DFT results

monoclinic sodium zinc selenide (Na$_{2}$Zn$_{2}$Se$_{3}$) [C2/c] by r²SCAN+rVV10 -> E$_{form}$ -1.02 eV per atom
HfFeP [Pnma], no spin by r²SCAN+rVV10 -> E$_{form}$ -0.96 eV per atom
Ni2Zn3Ge [Fd-3m] by r²SCAN+rVV10 -> E$_{form}$ -0.22 eV per atom
triclinic YAl$_{31}$C$_{16}$Se$_{8}$S$_{8}$ [P1] by DFT-r2SCAN -> E$_{form}$ -0.63 eV per atom
rhombohedral strontium gallium antimonide (SrGa$_{2}$Sb$_{2}$) [R$\bar{3}$m] by DFT-r2SCAN -> E$_{form}$ -0.59 eV per atom
BaRhBi [Pnma] by DFT-r2SCAN -> E$_{form}$ -0.57 eV per atom
rhombohedral barium iridium oxide (Ba$_{3}$Ir$_{2}$O$_{9}$) [R$\bar{3}$m] by DFT-r2SCAN -> E$_{form}$ -1.90 eV per atom
monoclinic Ge(SeO$_{3}$)$_{2}$ [P2$_{1}$/c] by DFT-HSE06 -> E$_{form}$ -1.04 eV per atom
tetragonal silver indium gallium selenide (Ag$_{2}$InGaSe$_{4}$) [I$\bar{4}$] by r²SCAN+rVV10 -> E$_{form}$ -0.51 eV per atom
AlB2-type ZrB$_{2}$ by DFT (LDA) -> E$_{form}$ -1.08 eV per atom; vs experiment: formation enthalpy -322.59 kJ/mol (298 K)
rhombohedral silver tantalum oxide (AgTaO$_{3}$) [R$\bar{3}$c] by DFT-r2SCAN -> E$_{form}$ -2.24 eV per atom
cubic BaSrNiWO$_{6}$ [F$\bar{4}$3m] by r²SCAN+U -> E$_{form}$ -2.61 eV per atom
tetragonal copper mercury indium selenide (CuHg$_{2}$InSe$_{4}$) [I$\bar{4}$2m] by HSE06+D3 -> E$_{form}$ -0.40 eV per atom
Bi3MnNb12O36 [P1] by HSEsol -> E$_{form}$ -2.53 eV per atom
hexagonal Hf-Al compound Hf$_{5}$Al$_{3}$ [P6$_{3}$/mcm] by r²SCAN+rVV10 -> E$_{form}$ -0.34 eV per atom
BaAu [Pnma] by DFT-r2SCAN -> E$_{form}$ -0.79 eV per atom
triclinic nickel vanadium oxide (NiV$_{3}$O$_{8}$) [P1] by r²SCAN+U -> E$_{form}$ -2.15 eV per atom
hexagonal vanadium rhodium iridium carbide (V$_{36}$Rh$_{17}$IrC$_{18}$) [P$\bar{6}$m2] by DFT-r2SCAN -> E$_{form}$ -0.55 eV per atom
SrMgSn [Pnma] by DFT-r2SCAN -> E$_{form}$ -0.67 eV per atom
V2Mn3Ga [Cmmm] by DFT-r2SCAN -> E$_{form}$ -0.28 eV per atom
monoclinic calcium titanium ruthenium oxide (Ca$_{2}$TiRuO$_{6}$) [P2$_{1}$/c] by DFT-r2SCAN -> E$_{form}$ -2.76 eV per atom
orthorhombic indium gallium oxide (InGaO$_{2}$) [Ima2] by DFT-r2SCAN -> E$_{form}$ -1.54 eV per atom
hexagonal calcium bismuth antimonide (Ca$_{3}$Bi$_{2}$Sb) [P6$_{3}$/mcm] by r²SCAN+rVV10 -> E$_{form}$ -0.98 eV per atom
tetragonal barium hafnium tungsten oxide (Ba$_{16}$Hf$_{7}$WO$_{32}$) [P4/mmm] by DFT-PBEsol -> E$_{form}$ -3.12 eV per atom